DFT results

crystal & case & method & remark & result \\
\hline
gaseous InMe(iBu) & name: isobutyl(methyl)indium & r2SCAN-D4//ωB97X-D3(BJ) & not checked against measurements & vertical ionisation energy (VIE) 6.54 eV; adiabatic IE 5.59 eV; vertical electron affinity EA_v 0.67 eV; electron affinity E(optimized neutral) − E(optimized anion) 1.26 eV; vertical detachment energy (VDE) of the anion 1.44 eV \\
a-InGaZnO$_{4}$ (cooling rate 3 K/ps) & O atom (bonded to 3 In and 1 Ga at 1.95 to 2.26 Å), undefected host, quenched structure no. 7 & HSE06 on r2SCAN geometries & such values missed their lab check; a learned potential made the glass & ¹⁷O NMR quadrupolar coupling parameter C_Q 2.59 MHz \\
Ga dangling bond (two Sb and one O neighbours) near the interface of Al$_{2}$O$_{3}$ on Ga-terminated GaSb(001) & 0.2 Å into the GaSb from interface 1, the upper cation-terminated (001) face of GaSb against Al2O3, total charge 0, reaction: Ga• + H2 → Ga-H + H & r2SCAN+rVV10 & one path at one site in one model; the released atom ends up bonded, not free; the products have a lower arrangement; not checked against measurements & energy change from the isolated neutral dangling bond and gaseous H$_{2}$ to the final state 0.58 eV \\
isolated neutral Ne–P atom pair & zero of energy at infinitely separated atoms, lowest electronic state obtained & scalar-relativistic ωB97M-V & not checked against measurements & pair potential V(r) at r = 1.4 Å 6.582 eV; pair potential V(r) at r = 1.5 Å 4.880 eV; pair potential V(r) at r = 1.6 Å 3.765 eV; pair potential V(r) at r = 1.8 Å 2.525 eV; pair potential V(r) at r = 2 Å 1.560 eV; pair potential V(r) at r = 2.2 Å 0.835 eV \\
CHNH_ad → CNH_ad + H_ad on RhSi(011) (MnP-type, Si-terminated, axes b < a < c) & - & r2SCAN+rVV10//rev-vdW-DF2 & the same calculation in rev-vdW-DF2 missed its lab check & activation barrier relative to the adsorbed reactant 1.36 eV \\
amorphous Al$_{2}$O$_{3}$ with 7.2 OH per 100 Å² of surface & reaction [C5HF6O2]* + Mo(CO)6 → [C5HF6O2]Mo(CO)5* + CO at a full inhibitor layer of hexafluoroacetylacetone (enol) (bound by Hhfac + OH* → C5HO2F6* + H2O; 2.7 per nm²), surface cell area 1.11 nm², p = 10 Pa & transition-state theory on optB88-vdW//r2SCAN+rVV10 & not checked against measurements; from a constrained structure, not a true saddle; one patch of a glass that a learned potential made; the slab has a lower form; with estimated vibrations & Arrhenius activation energy E$_{a}$ with the adsorbed state as initial state, T = 250 °C 1.97 eV; log10 of the forward rate constant from the adsorbed state (s⁻¹) at 250 °C -6.7; log k$_{b}$ (base 10, backward reaction, s⁻¹) at 250 °C 7.1; log10 of the reactive uptake coefficient at 250 °C -17.6 \\
CuAu-I ordered In$_{0.5}$Ga$_{0.5}$As & Ga$_{As}$ defect, M$_{tot}$ = 0 μ_B at q = 0, M$_{tot}$ = 1 μ_B at q = -1 & HISS & - & configuration-coordinate difference ΔQ between the q = 0 and q = -1 equilibrium geometries 4.37 amu^½ Å; max. atomic displacement, 0/-1 0.18 Å \\
dimerized Si$_{0.5}$Ge$_{0.5}$(100)-(2×1) with all dimer atoms singly capped by chlorine & etch step (*Ge)(*Si)GeCl2 + HCl(g) → (*Si)GeCl3 + *GeH (HCl breaking the Ge-Ge back bond; once the site has reacted with 1 HCl), at the Ge that starts bonded to Cl at 2.17, Cl at 2.18, Si at 2.41 and Ge at 2.45 Å, whose 2.45 Å bond breaks, 1.22 nm² cell & HSE06-D3(BJ)//r2SCAN+rVV10 & includes the strain of a crowded layer; its k-points omit Γ, so the gap may be too wide; one random arrangement of the alloy & calculated band gap of the thin slab before the reaction step, including surface states 1.94 eV; vacuum-aligned HOMO level of the starting slab -6.61 eV; E$_{LUMO}$ (slab, before reaction, vs. vacuum) -4.67 eV; calculated gap between the highest occupied and lowest unoccupied levels of the thin slab at the TS, including surface states 1.09 eV; calculated bandgap of the thin slab with surface states in the adsorbed-product configuration 2.06 eV \\
amorphous In-Ga-Zn oxide (In:Ga:Zn = 3:1:2) & O atom (neighbours Ga at 1.85 Å (which has 4 O), Zn at 2.06 Å (4 O), In at 2.08 Å (5 O)), defect-free, quenched sample 6 & HSE06 ΔSCF on r2SCAN geometries & not checked against measurements; a learned potential made the glass & XPS chemical shift ΔE$_{b}$ of the O 1s level relative to its mean in the defect-free film 0.33 eV \\
the reaction Cu(Me-amd)* → Cu(CH3NC(CH3)NCH2)* + H* on Al-terminated θ-CuAl2(001) & Me-amd: N,N'-dimethylacetamidinate & harmonic transition-state theory on rev-vdW-DF2 & this method missed its lab check on barriers; the surface itself rearranges & log10(k$_{1}$/s⁻¹), forward step, T = 200 °C 5.5; log10(k$_{1}$/s⁻¹), forward step, T = 300 °C 6.4; log10(k$_{1}$/s⁻¹), forward step, T = 400 °C 7.1; log10 k$_{b}$ (s⁻¹ per site, unit coverages) at 300 °C 7.0; log10 of the reactive sticking coefficient at 300 °C 0.0 \\
I⁻ formation from gaseous GeH$_{2}$I$_{2}$ by electron-induced ion-pair dissociation, leaving GeH$_{2}$I⁺ & - & ωB97M-V//ωB97X-D3(BJ) & not checked against measurements & thermochemical threshold at 0 K 7.37 eV \\
CH$_{3}$NC* → CH$_{3}$* + CN* on the Mo/N-terminated β-Mo$_{2}$N(001) surface & - & harmonic transition-state theory on optB88-vdW//rev-vdW-DF2 & the same calculation in rev-vdW-DF2 missed its lab check on barriers & log10(k$_{1}$/s⁻¹), forward step, T = 200 °C 0.3; log10(k$_{1}$/s⁻¹), forward step, T = 300 °C 2.6; log10(k$_{1}$/s⁻¹), forward step, T = 400 °C 4.1; log10 k$_{b}$ (s⁻¹ per site, unit coverages) at 300 °C -1.0 \\